DFT results

Crystal; Space group; System; Method; Remark; Result
Ir(111)-(2×2) with 0.25 ML of O in fcc sites; -; "C atom (in C5H5Ru; bonded to H, 2 C and Ru; one of 5 alike) of the adsorbed product of the step RuCp2 → Ru(C5H5)* + C5H5*, coverage 0.98 per nm²"; RPBE ΔSCF on r2SCAN+rVV10 geometries; "not checked against measurements; the product may have lower forms"; C 1s core-electron binding energy shift (ΔCEBE) from C attached to H, 2 C and Ru in an isolated RuCp2 molecule after adding the work function of the surface without adsorbate -0.14 eV
atomic fluorine adsorbed as a layer on Al/Ir-terminated IrAl(110); -; 1.02 nm² cell; rev-vdW-DF2; "the surface itself rearranges; may be far too high, as forms that rebuild the surface were set aside"; "eΦ at an adsorbate coverage of 11.7 per nm² 7.13 eV; mean atoms-in-molecules (Bader) net charge per adsorbate at 11.7 per square nanometre -0.85 e; eΦ at an adsorbate coverage of 13.7 per nm² 7.38 eV; mean atoms-in-molecules (Bader) net charge per adsorbate at 13.7 per square nanometre -0.85 e"
Si0.5Ge0.5(100)-2×1 capped with one Cl per dimer atom; -; "etch step (*Ge)(*Si)SiCl2 → the surface without it + SiCl2(g) (SiCl2 leaving; once the site has reacted with 1 Cl2), 1.22 nm² cell"; r2SCAN+rVV10; "this method missed its lab check on barriers; a lower path may exist; includes the strain of a crowded layer; no saddle was found; one random arrangement of the alloy"; "forward activation energy 1.94 eV; Ea,overall (largest rise from any state to a later one, incl. desorption) 1.94 eV"
twin boundary in MoP (WC-type, twin plane (11-20)); -; -; r2SCAN; -; "min. Mo-Mo interatomic distance, d_min 2.96 Å; minimum Mo-P internuclear distance 2.36 Å; min. P-P interatomic distance, d_min 3.18 Å"
2H-aluminum nitride; -; interstitial silicon, charge +2, no free-carrier scattering, 1e20 defects/cm³, averaged over directions; r2SCAN + T-matrix and Boltzmann transport; "this method missed its lab check on dopants that give free carriers; the defect's scattering is probably a little low; rough, as a distortion around the defect is nearly unstable"; "lattice contribution to thermal conductivity at 300 K including boundary scattering with Lb = 20 nm 24.6 W m-1 K-1; lattice contribution to thermal conductivity at 300 K including boundary scattering with Lb = 100 nm 48.0 W m-1 K-1; lattice contribution to thermal conductivity at 300 K including boundary scattering with Lb = 1000 nm 79.6 W m-1 K-1"
Pt in place of one Al atom in the top plane of the Al-terminated θ-CuAl2(001) surface; -; Pt relaxes off the site; RPBE on rescaled rev-vdW-DF2 geometries; the same calculation in rev-vdW-DF2 missed its lab check on pure metals; "reaction energy ΔE for host + Pt(s) → Pt-substituted host + Al(s) -1.19 eV; impurity segregation energy, E(this site) − E(same site type 4.7 Å deep) -0.16 eV"
alpha-germanium; -; interstitial gold; HSE06; "an unsure finite-size correction; a lower state may be missing; the guest may have taken a host atom's site; spin-orbit coupling matters here, and is left out; less sure for a partly filled d or f shell; this method missed its lab check"; "(1+/1-) defect level above the top of the valence band 0.63 eV; (1+/1-) defect level below the bottom of the conduction band 0.13 eV"
gas-phase dissociation SiCl2(NCMe) → SiCl2 + MeCN; -; NCMe: acetonitrile; CCSD(T)//ωB97X-D3(BJ); not checked against measurements; bond dissociation energy D_0 0.39 eV
Heusler Pd2ScAl; -; averaged over orientations, single crystal with fully diffuse surfaces; RPBE + a Boltzmann size-effect model; "not checked against measurements; its bulk resistivity comes from a calculation that missed its lab check; the lattice has imaginary phonons at 295 K in one or more functionals"; "ρ_film (5 nm, 295 K) 32.4 μΩ cm; ρ_film (10 nm, 295 K) 26.7 μΩ cm; ρ_film (20 nm, 295 K) 23.9 μΩ cm; ρ_film (50 nm, 295 K) 22.4 μΩ cm"
interstitial H near the interface of Al2O3 on As-terminated In0.5Ga0.5As(001); -; 1.2 Å into the In0.5Ga0.5As from interface 2, the lower As-terminated (001) face of In0.5Ga0.5As against Al2O3, bonded to 1 As at charge +1, bonded to 1 As at charge -1; HSE06; "one site in one model; a metastable level; includes a wider rearrangement of the stack; this method missed its lab check"; "(0/-1) charge transition level above the VBM of In0.5Ga0.5As 0.28 eV; Ec − E(0/-1), In0.5Ga0.5As 0.24 eV; defect level (0/-1) above EV of a-Al2O3 3.86 eV; E_CBM(a-Al2O3) − ε(0/-1) 1.58 eV"
unpassivated silicon (100) in the p(2×2) tilted-dimer structure; -; "C atom (bonded to O and Mo; C-O 1.14 Å, C-Mo 2.07 Å; one of 3 alike) of intact adsorbed Mo(CO)6, coverage 0.85 per nm²"; PBEsol ΔSCF on r2SCAN+rVV10 geometries; "not checked against measurements; at best metastable, as a reacted form is lower; less sure, as electrons probably drifted into a level that the hole pulls down"; core-level C 1s binding-energy shift (relative to C bonded to O and Mo in gaseous hexacarbonylmolybdenum) -1.34 eV
monoclinic (P21/c) ZrO2 with Te on 6.25% of the cation sites; -; stress-free, one quasi-random Zr30Te2O64 cell; LDA; not checked against measurements; energy relative to the polar o-phase (Pca2_1) -40.2 meV per formula unit
wurtzite zinc oxide; P6_3mc; ruthenium incorporated on the zinc sublattice, charge +3, spin 1/2, about Cs symmetry, nucleus: O with 1 Ru at 2.01 Å and 3 Zn at 2.06 to 2.08 Å, 2.01 Å from the atom with the most spin; HSE06; -; Np↑ − Np↓ in the atom's PAW sphere 0.037 electrons
CH3N(CH3)CH2C(CH3)O loss from surface-bound Ni(CH3N(CH3)CH2C(CH3)O), with both fragments remaining adsorbed, on Ni/Si-terminated NiSi(111); -; -; harmonic transition-state theory on optB88-vdW//rev-vdW-DF2; "the same calculation in rev-vdW-DF2 missed its lab check on barriers; the barrier may be too low, as DFT didn't follow the whole path"; "log10(kf/s⁻¹) at 200 °C 5.4; log10(kf/s⁻¹) at 300 °C 6.7; log10(kf/s⁻¹) at 400 °C 7.7; log10 of the backward rate constant in site⁻¹ s⁻¹ at 300 °C and unit coverages 4.6"
zinc-blende boron phosphide; -; interstitial chromium, neutral, 1e20 defects/cm³; PBEsol (partly with r2SCAN force constants) + T-matrix and Boltzmann transport; "the same calculation in r2SCAN missed its lab check; from a small supercell, whose images affect the defect strongly"; "relative lowering of the 300 K lattice thermal conductivity 63 %; increase in inverse thermal conductivity at 300 K 3.5 m K/kW"
Si-O bond-breaking step in wet etching of SiO2 (modeled by the Si(OSiH3)(OH)2-OSiH3 cluster) by liquid water; -; 3 further explicit waters, in pure water, an alternative to the lowest path found, associative path; ωB97M-V/C-PCM//B3LYP-D4; this method missed its lab check; free energy of activation ΔG_act (25 °C, max. rise from reactants or any prior minimum) 103.3 kJ mol⁻¹
polar orthorhombic (Pca21) ZrO2 with Sc on 6.25% of the cation sites and compensating vacancies on 1.56% of the O sites; -; (111) film at -1% biaxial strain, one quasi-random Zr30Sc2O63 cell, uniform polarization reversal through the tetragonal structure; HSE06 on r2SCAN+rVV10 geometries; -; theoretical Eg (at the transition state) 5.30 eV
inner-sphere complexation of [Ni(H2O)6]²⁺ with F⁻ in water to give [NiF(H2O)5]⁺ and H2O; -; -; LC-ωPBE-D3(BJ)/SMD//B3LYP-D4 with no outer waters; "the same calculation in ωB97M-V/SMD missed its lab check; the method's mean absolute error on like measurements is 8.8 log units"; log stability constant (log₁₀ K) at 25 °C 12.2
a (111) superlattice of perovskite SrTiO3 and SrHfO3; -; 1 and 1 cation planes in turn, stress-free, space group P21/c, pseudocubic axes a ≤ b ≤ c; PBEsol; not checked against measurements; "lattice parameter a 3.975 Å; b 3.987 Å; cell length c 3.987 Å; V per formula unit 63.19 Å³; average bond angle at anions shared by neighboring octahedra 162.6 deg; maximum deviation of the cell angles from 90° 0.1 deg"
Ti(NH2)I2 adsorbed on N/Ti-terminated TiN(100); -; -; rev-vdW-DF2; this method missed its lab check; reaction energy to form it from solid titanium and gaseous HI, NH3 and H2 -5.29 eV
amorphous phase of In-Ga-Zn-O with 2:1:2 cation stoichiometry; -; "In atom (neighbours O at 2.08, 2.09, 2.10 and 2.10 Å; nearest metal Zn at 3.19 Å; 4.7 Å from the defect) at an O vacancy (charge +1; the missing O was bonded to 1 In, 1 Ga and 1 Zn; nearest metals Ga at 1.7 Å, Zn at 2.0 Å, In at 2.1 Å, In at 3.3 Å and Zn at 3.4 Å)"; LAK on r2SCAN geometries; "not checked against measurements; a learned potential made the glass; the structure isn't a minimum in HSE06; the isotropic part lacks core polarization; this form is never the stable one in HSE06"; "¹¹⁵In isotropic hyperfine coupling constant 42.9 MHz; principal value of A(¹¹⁵In) with the smallest magnitude 40.7 MHz; principal ¹¹⁵In hyperfine coupling constant of intermediate magnitude 40.9 MHz; ¹¹⁵In hyperfine interaction along the principal axis of strongest coupling 47.1 MHz"
F-atom loss on electron ionization of gaseous SbOF2 (products: SbOF⁺ + F + 2 e⁻); -; -; r2SCAN-D4//ωB97X-D3(BJ); not checked against measurements; thermochemical threshold Eth(0 K) 13.41 eV
[MoCl(OH)2(H2O)3] species in an aqueous medium; -; octahedral, quartet; ωB97M-V/SMD//B3LYP-D4 with no outer waters; -; "q_IAO(Mo) 1.35 e; IAO atomic charge of the chlorine ligand -0.63 e; average intrinsic atomic orbital (IAO) charge per coordinated water molecule 0.16 e; average intrinsic atomic orbital (IAO) charge per OH ligand -0.60 e; charge of the most positive hydrogen atom in the intrinsic atomic orbital basis 0.438 e; Mo spin population 2.80"
K_Ta in a-TaN; -; mean over sites; PBEsol on r2SCAN geometries; "not checked against measurements; a learned potential made the glass; other atoms move most in some hops; some hops don't start from their lowest state; some hops differ from the host atom's; only 1 site gave a value; sites were chosen for an easy hop of the host's atom"; vacancy-assisted diffusion activation energy measured from the Ta self-diffusion value (difference of migration barriers, less the binding to the vacancy) -2.06 eV